Simulation summary

ordered MnGaAl₀.₂₅In₀.₇₅ [Imm2] was studied in PBEsol (remark: not the ground state), where its mean In–neighbor distance (10 nearest neighbors) equals 2.847 angstrom.